Formula  Space group  Case  Method  Remark  Result
wurtzite ZnO  P63mc  Cu on Zn's site next to a vacancy of O, charge 0, spin 1/2, about Cs symmetry, nucleus: Zn with 4 O at 1.96 to 2.00 Å, 3.22 Å from the atom with the most spin, mean of 2 alike  HSE  this charge is never the stable one; the isotropic part lacks core polarization  isotropic hyperfine coupling constant of ⁶⁷Zn -1.63 MHz; b(⁶⁷Zn) (hyperfine convention A∥ = a + 2b) -0.25 MHz
a 4-atom Mg cluster on α-cristobalite SiO2(101) with 2.4 OSiMe3 and 2.4 OH per nm²  -  lowest form found, unreacted with the surface  GGA-PBEsol  the same calculation in r2SCAN+rVV10 missed its lab check; an atom lies within the surface; may include a change of the surface itself; includes the cost of raising sunken adatoms to the surface; includes a change of depth between the clusters; a cluster changed between flat and heaped in this method; the flat form isn't level  dissociation energy for loss of one atom as an isolated adatom 0.76 eV
LaAlO$_3$ glass  -  reaction Al-O + H2S → Al-SH + H-O of one molecule with one Al-O bond, at a 1.76 Å scissile bond chosen as representative, where the attacked aluminum has 4 O ligands and the leaving oxygen binds 2 Al and 1 La at 120° and 134° to the bond  PBE0-D3(BJ) on r2SCAN+rVV10 geometries  a learned potential made the glass  calculated supercell bandgap at the Γ point prior to insertion of the molecule 5.87 eV
GaN (10$\bar{1}$0) surface, otherwise clean  -  reaction In(CH3)2* + H* → InCH3* + CH4(g) (elimination from an adsorbed fragment; the group's CH3 leaves with the other site's H) at two bonded surface atoms (Ga-H and N-In(CH3)2), A = 1.32 nm² per surface cell  RPBE//r2SCAN+rVV10  not checked against measurements; the surface rearranged as it relaxed  forward activation energy 2.08 eV; reverse activation energy from the adsorbed products 2.12 eV
clean AlN(10$\bar{1}$0) slab  -  surface Al atom (bonded to 3 N, and to O of the adsorbate; level with the adsorbate-free surface's top heavy atom; Al-N 1.79 to 1.87 Å, Al-adsorbate O 2.02 Å; one of 2 alike) beside reacted dicobalt hexacarbonyl tert-butylacetylene (rearranged), 0.59 nm⁻² coverage  r2SCAN on r2SCAN+rVV10 geometries  other products may be lower  ground-state q$_{Bader}$(Al) 2.41 e; q$_{Bader}$(Al) with the core hole (hole charge included) 2.69 e; difference between the highest and lowest initial-state Al 2p3/2 shifts of like atoms 0.38 eV
aminated monoclinic HfO$_2$(001) with surface densities of 3.8 bridging NH$_2$/nm² and 3.8 bridging OH/nm²  -  band of the symmetric N-H stretch of weakly hydrogen-bonded NH2 bonded to two Hf (2 modes per cell) at the reacting site after the step N-H* + HfCl4 → N-HfCl3* + HCl, in-plane cell area of 1.1 nm²  GGA-PBEsol  such values missed their lab check in r2SCAN+rVV10; the product may have lower forms  intensity-weighted average harmonic wavenumber 3338 cm-1
reaction Sc(MeCp)3* → Sc(MeCp)2* + (MeCp)* on Al/Sc-terminated Al3Sc(111) precovered with 2.0 (MeCp) per nm²  -  in-plane cell area 2.03 nm²  rev-vdW-DF2  this method missed its lab check on clean surfaces' barriers; the barrier may be too high, as the path starts above the reactants' lowest state; the surface itself rearranges; the layer rearranges into a higher form than its reference, and a lower one may exist; any barrier to entering the layer is left out; no saddle, and the path may rise further  apparent activation energy along the proposed path, relative to the reactant in the gas phase -0.56 eV
outward diffusion of H at the Mo(100) surface  -  the most weakly bound atom of an adsorbed layer of 10.1 H atoms/nm² (8 per cell), with the others left on the surface, from its most stable site up to 2.15 Å deep to that on the surface  r2SCAN+rVV10 on rescaled rev-vdW-DF2 geometries  not checked against measurements; the saddle leads to a state with another adatom moved  overall electronic energy barrier (w/o ZPVE) 0.01 eV
bixbyite In$_2$O$_3$  Ia$\bar{3}$  palladium dopant on an indium site, In site type: 6 × O at mean 2.18 Å, spin polarization 0 μB at q = +1 and 1 μB at q = 0  HISS + one-dimensional multiphonon theory with HSE06 coupling  the carrier changes its orbital on the way; from an extrapolated curve; other routes probably dominate; such values missed their lab check badly, and real capture can be far faster  electron capture cross section by direct multiphonon emission at 300 K for the defect in charge state +1 5.7e-16 cm²
amorphous mixed oxide of indium, gallium and zinc in the atomic proportions 2:1:3  -  O atom (bonded to 3 Zn; 3.56 Å from the defect) at interstitial H (charge +1; as a hydroxyl; nearest metals Zn at 2.2 Å, Zn at 2.4 Å, Zn at 2.4 Å, Zn at 2.5 Å and Zn at 3.2 Å)  LAK on r2SCAN geometries  such values missed their lab check; a learned potential made the glass; includes a lasting rearrangement of the glass  C_Q(¹⁷O) 4.39 MHz
4H-SiC(000$\bar{1}$) surface with every top-layer C capped by one H, after 12.2 H per nm² are exchanged for Br  -  surface area of 0.98 nm² per cell  r2SCAN+rVV10  a rebuilt layer, which a real surface needn't reach; on the hexagonally stacked one of this polytype's two terraces  pre-modification mean Bader charge of surface Si that becomes bonded to 1 added Br 2.91 e; mean Bader charge of surface Si bonded to 1 added Br, after modification 2.85 e; initial mean bond distance to back-bonded C neighbours, intact bonds, for surface Si that takes up 1 added Br 1.873 Å; mean bond distance from surface Si carrying 1 added Br to its back-bonded C neighbors, intact bonds, after modification 1.886 Å
dissociation of adsorbed SiH$_3$CH$_3$ into adsorbed SiH$_2$CH$_3$ and H on Cl-covered, Si-terminated tetragonal MoSi$_2$(112) (8.1 Cl nm⁻²)  -  in-plane cell area 1.24 nm²  optB88-vdW//rev-vdW-DF2  the same calculation in rev-vdW-DF2 missed its lab check on clean surfaces' barriers; the layer has a lower arrangement that the search missed; the surface itself rearranges; the layer rearranges into a higher form than its reference, and a lower one may exist; may include a further rebuilding of the surface  transition-state level on the energy profile, with the gas-phase reactant as zero 1.40 eV
hydroxylated (0001) surface of α-Al$_2$O$_3$ with a bridging OH density of 15.3 nm⁻²  -  C atom (in a molecule with no bond to the surface; bonded to 2 H, N and C; one of 2 alike) of intact adsorbed trimethyl(pyrrolidino)silane, 0.73 nm⁻² coverage  PBEsol ΔSCF on r2SCAN+rVV10 geometries  not checked against measurements  core-level C 1s binding-energy shift (relative to C bonded to 2 H, N and C in gaseous SiMe3(NC4H8)) -0.92 eV
organosilicate glass (SiCOH) with one methyl group to three Si (modelled as Si30C10O55H30)  -  reaction Si-O + HBr → Si-Br + H-O of one molecule with one Si-O bond, at one 1.61 Å bond picked as typical, with the attacked Si bonded to 4 O, and the leaving O to 2 Si at an angle of 138° to the bond  r2SCAN+rVV10  this method missed its lab check on reaction energies; the glass is a bond-switching model  ΔG$_{rxn}$ (25 °C, each gas at 1 bar) 1.86 eV; ΔG$_{rxn}$ (400 °C, each gas at 1 bar) 2.43 eV; ΔG$_{rxn}$ (900 °C, each gas at 1 bar) 3.16 eV
beta-Ga$_2$O$_3$  C2/m  nitrogen dopant on an oxygen site complexed with a vacancy on the oxygen sublattice, at O sites with 4 Ga neighbors (average 2.01 Å) and 3 Ga neighbors (average 1.87 Å), spin moment 1 μB in the 0 charge state and 0 μB in the -1 charge state, with the 0 charge state in a metastable structure  HSE  one charge is never the lowest (negative U); the host also self-traps holes; such energies were too low in their lab check  vertical photoluminescence energy for hole capture at charge -1 1.08 eV; vertical excitation energy from the VBM to the defect level, initial charge state 0 3.67 eV
reaction Hf(NH3)Cp2* → Hf(NH3)(Cp)* + (Cp)* on Hf/N-terminated HfN(100)  -  -  rev-vdW-DF2  this method puts whole depositions too far uphill  energy change of the surface reaction, each species adsorbed on its own 0.18 eV